Calculated properties

Q: What does rev-vdW-DF2//r²SCAN+rVV10 give for the reaction H(g) → H(surface) on germanium (100) surface, initially bare with p(2×2) buckled dimers, with 12.5 × 10¹⁴ H atoms/cm² adsorbed (1.28 nm² surface cell) (remark: r2SCAN+rVV10 missed its lab check on metals; a rebuilt layer, which a real surface needn't reach)?
A: The mean ΔE_rxn from zero up to this coverage is -2.59 eV.

Q: What does r²SCAN+rVV10 give for Sn_3 on α-Al₂O₃(0001) with 15.3 μ-OH per nm² (hydroxylated surface) (adsorbed without reacting with the surface) (remark: this method missed its lab check; may include a change of the surface itself; the flat form isn't level)?
A: The energy of the heaped or upright form less the flat-lying form is 0.09 eV.

Task: estimate the transition-state theory on HSE06-D3(BJ)//r²SCAN+rVV10 result for the reaction Si-H* + MoO2Cl2 → Si-Cl* + MoHO2Cl on Si(110), with one H on each top Si atom (1.25 nm² cell, gas at 10 Pa) (remark: r2SCAN+rVV10 missed its lab check on sticking probabilities; with estimated vibrations).
Answer: base-10 logarithm of the per-site net rate in s⁻¹ at 150 °C, assuming no competing reactions -10.4, base-10 logarithm of the per-site net rate in s⁻¹ at 250 °C, assuming no competing reactions -8.5, base-10 logarithm of the per-site net rate in s⁻¹ at 350 °C, assuming no competing reactions -7.2 and base-10 logarithm of the per-site net rate in s⁻¹ at 450 °C, assuming no competing reactions -6.2

Task: estimate the PBE0-D3(BJ)//ωB97X-D3(BJ) result for the gas-phase dissociation Mo(iPrCp)2H → Mo(iPrCp)H + iPrCp (remark: not checked against measurements; a ground state's spin is unsure).
Answer: bond dissociation energy D_0 4.92 eV

Q: What does PBE0-D4//rev-vdW-DF2 give for solid Rh(C6H10)(C5H5) (C6H10 has SMILES C=C(C)C(=C)C) (molecular crystal, SG P21/c, 4 f.u./primitive cell, hypothetical packing modeled on the Co analog) (remark: the same calculation in rev-vdW-DF2 missed its lab check on differences between like compounds)?
A: The ΔE_sub (static, no vibrations) is 84.7 kJ/mol, the enthalpy of sublimation at 298 K, estimated as the static sublimation energy minus 2RT is 79.7 kJ/mol and the DFT-D4 dispersion term in the electronic sublimation energy is 89.2 kJ/mol.

Task: estimate the CCSD(T)//PBE0-D3(BJ) result for the gas-phase reaction W(PF3)5 → W(PF3)4 + PF3.
Answer: bond dissociation enthalpy at 298 K 185.2 kJ/mol

Q: What does LAK + Boltzmann transport with a constant mean free path give for LiSn (space group P2/m) (r2SCAN structure, axes b < a < c) (remark: not checked against measurements)?
A: The transverse ordinary magnetoresistance Δρ/ρ0 (three-axis mean, B × mean free path = 100 T·nm) is 2.9 %, the transverse ordinary magnetoresistance Δρ/ρ0 (three-axis mean, B × mean free path = 1000 T·nm) is 55 %, the orbital magnetoresistance with field parallel to current (average of three axes, B times mean free path = 100 T nm) is 1.5 % and the orbital magnetoresistance with field parallel to current (average of three axes, B times mean free path = 1000 T nm) is 29 %.

Q: What does HSE06 ΔSCF on r²SCAN+rVV10 geometries give for a C atom (bonded to 3 H and Si; C-Si 1.85 Å) of intact adsorbed SiMe2(NMe2)2 on AlN(101̄0) (clean surface) (adsorbed at an areal density of 1.08/nm²) (remark: its lab check passed, but had no case like this; at best metastable, as a reacted form is lower)?
A: The C 1s XPS peak position on a binding-energy scale zeroed at the adsorbate-free surface's vacuum level and calibrated with one measured line is 290.00 eV.

Q: What does r²SCAN with semicore states give for a Zn atom (bonded to 5 O at 1.95 to 2.18 Å) in a-InGaZnO₄ model prepared by cooling at 3 K/ps (melt-quench model no. 8, without defects) (remark: such values missed their lab check; a learned potential made the glass)?
A: The QCC C_Q for Zn-67 is 20.3 MHz.

Task: estimate the scalar-relativistic Hartree-Fock result for a single gas-phase pair of neutral Cl and Ga atoms (lowest-lying state found, measured from the free-atom dissociation limit) (remark: not checked against measurements).
Answer: interaction energy ΔE_int at 0.2 Å 9913.6 eV, interaction energy ΔE_int at 0.25 Å 6147.1 eV, interaction energy ΔE_int at 0.3 Å 3960.7 eV, interaction energy ΔE_int at 0.35 Å 2672.6 eV, interaction energy ΔE_int at 0.4 Å 1886.0 eV and interaction energy ΔE_int at 0.45 Å 1382.0 eV

Q: What does CCSD(T)//ωB97X-D3(BJ) give for the dissociative (e,2e) reaction of gas-phase IrH₂F leading to neutral IrH₂ and the F⁺ ion (remark: not checked against measurements)?
A: The thermodynamic threshold energy at 0 K is 21.33 eV.

Q: What does r²SCAN on r²SCAN+rVV10 geometries give for the adsorbed product of the step O-H* + O-GaMe2* → (O)2GaMe* + CH4 (earlier: GaMe3 binds at O-H and loses Me as CH4) on a-SiO₂ with OH coverage of 4.1 nm⁻² (adsorbed at an areal density of 0.69/nm²) (remark: one small patch, and a learned potential made the glass; the surface is metastable, as it has a lower form; the product may have lower forms)?
A: The vacuum-level shift upon adsorption (vs. the adsorbate-free surface) is -0.38 eV.

Task: estimate the optB86b-vdW on r²SCAN geometries result for Ru in solid solution in Nb (space group No. 229) (remark: the same calculation in r2SCAN missed its lab check).
Answer: equilibrium activation enthalpy of interstitial diffusion, with its most stable site as the zero of energy 3.74 eV

Q: What does r²SCAN + SOC + Boltzmann transport with a constant mean free path give for B2 Ge1 Mg2 Rh5 (space group No. 127) (at the r2SCAN equilibrium geometry) (remark: the same calculation in r2SCAN missed its lab check)?
A: The apparent carrier density 1/(e·abs(⟨RH⟩)) at 295 K is 0.566 ×10²² cm⁻³ and the Hall mobility per nanometre of carrier mean free path (T = 295 K) is 3.64 cm²/Vs.

Q: What does r²SCAN+rVV10 with HSE06 band edges give for a W-for-As substitution in α-As₂Te₃ (space group No. 12) (at the 4i position with 6 Te nearest neighbours, average bond length 2.87 Å, under the growth conditions giving the lowest formation energy, Δμ(W) = -0.32 eV, Δμ(As) = 0 eV vs. the elemental references) (remark: not checked against measurements)?
A: The E_form at the VBM (q = +3) is 0.45 eV, the E_form at the VBM (q = +2) is 0.61 eV, the E_form at the VBM (q = +1) is 0.80 eV and the energy of defect formation with the Fermi level at the gap centre is 1.18 eV.

Q: What does transition-state theory on optB88-vdW//r²SCAN+rVV10 give for the reaction [C5H7O2]* + Hf(NEtMe)4 → NEtMe* + [C5H7O2]Hf(NEtMe)3* (Hf(NEtMe)4 = tetrakis(ethylmethylamido)hafnium) at a full inhibitor layer of acetylacetone (enol) (bound by Hacac + OH* → C5H7O2* + H2O; 3.3 per nm²), less one molecule per cell, on amorphous HfO₂ with 6.7×10¹⁴ OH/cm² (1.19 nm² surface unit cell, gas-phase pressure of 10 Pa) (remark: not checked against measurements; crowded by its periodic images; from a constrained structure, not a true saddle; one patch of a glass that a learned potential made; with estimated vibrations)?
A: The lg(k/s⁻¹) for the reaction starting from the adsorbed state, 250 °C is -15.2.

Task: estimate the HSE06 on r²SCAN geometries result for an O atom (bonded to 2 Ga and 1 Zn; 2.59 Å from the defect) at interstitial H (charge -1; as H on metal; nearest metals Ga at 1.6 Å, Ga at 1.9 Å, Ga at 2.6 Å, Zn at 2.7 Å and Zn at 3.2 Å) in Ga-Zn-O in the amorphous phase (Ga:Zn at. ratio 2:1) (remark: such values missed their lab check; a learned potential made the glass; usually not the lowest form at this charge).
Answer: C_Q(¹⁷O) 5.54 MHz

Task: estimate the r²SCAN result for a free-standing 1.48 nm thick (100) film of TiN (space group Fm-3m) (7 atomic layers, 300 K, current along [011]) (remark: not checked against measurements).
Answer: conductance per unit width in the ballistic limit (Fermi energy shifted by -0.2 eV) 21.2 G₀/nm, conductance per unit width in the ballistic limit (Fermi energy shifted by -0.1 eV) 22.5 G₀/nm, conductance per unit width in the ballistic limit (Fermi energy shifted by +0.1 eV) 25.6 G₀/nm and conductance per unit width in the ballistic limit (Fermi energy shifted by +0.2 eV) 27.1 G₀/nm

Q: What does rev-vdW-DF2 give for Al(N(CH₃)₂)2* + RhCl₃* → Al(N(CH₃)₂)2Cl* + RhCl₂* on the Al/Rh-terminated RhAl(110) surface (remark: this method missed its lab check; the path may rise further; only an estimate, as no saddle converged)?
A: The Ea relative to separately adsorbed reactants is 0.25 eV.

Task: estimate the B2GP-PLYP-D3(BJ)//ωB97X-D3(BJ) result for the gas-phase dissociative electron attachment e⁻ + Mo(CO)3(PF3) → Mo(CO)3⁻ + PF3 (remark: not checked against measurements).
Answer: thermodynamic threshold energy at 0 K 0.22 eV

Task: estimate the r²SCAN + Landauer transport result for the FCC Rh (111)/C49 ZrSi₂ (001) heterostructure (bottom-to-top order, 17:4 surface-cell match, maximum strain 2.2%, 11° twist between close-packed rows of successive crystals) (remark: this method missed its lab check on sharp joins of pure metals; an idealized interface; may not be converged; it has moments that may be an artifact).
Answer: specific resistance 3.46 fΩ m², mean electron reflection probability for incidence from the lower Rh 91.0 %, mean interface reflection probability for electrons from the upper ZrSi₂ 46.0 % and Landauer conductance divided by cross-sectional area 0.1980 ×10¹⁵ S/m²

Task: estimate the rev-vdW-DF2 result for an ordered monolayer of the phosphonic acid C8H19O3P (R-PO(OH)2 → RPO3H* + ½ H2, R = octyl) on bare Ta(110) (4.35 molecules per nm², 1 per cell).
Answer: N_gauche in the tails 0 per cell, average number of molecule–surface bonds 2 per molecule and average O–Ta bond length (molecule–surface) 2.13 angstrom

Task: estimate the PBEsol + Boltzmann transport with a constant relaxation time result for Al1 Pt1 Zr1 (space group No. 189) (at the r2SCAN equilibrium geometry) (remark: the same calculation in r2SCAN missed its lab check on Hall coefficients for a constant mean free path; so anisotropic that a polycrystal's value can lie far from the mean).
Answer: normal Hall coefficient at 295 K (low field along a, negative for n-type conduction) 4.94 ×10⁻¹⁰ m³/C, RH (ordinary, B → 0, B ∥ c, T = 295 K, negative if electron-like) 12.7 ×10⁻¹⁰ m³/C and orientationally averaged weak-field ordinary Hall coefficient at 295 K 7.53 ×10⁻¹⁰ m³/C

Task: estimate the r²SCAN+rVV10 result for the reaction N-[C2H6ClSi]* + HfCl4 → N-HfCl3* + [C2H6ClSi]Cl at a full inhibitor layer of dichlorodimethylsilane (bound by SiMe2Cl2 + H* → SiC2H6Cl* + HCl; 2.6 per nm²), less one molecule per cell, on amorphous Si3N4 with 4.3 NH2 and 4.3 NH per nm² (1.16 nm² cell) (remark: an unconfirmed saddle; one patch of a glass that a learned potential made; the slab has a lower form).
Answer: dTS(Si–Cl), reacting atoms 2.94 angstrom, dTS(Hf–N), reacting atoms 2.21 angstrom, dTS(Si–N), reacting atoms 2.26 angstrom and dTS(Hf–Cl), reacting atoms 2.45 angstrom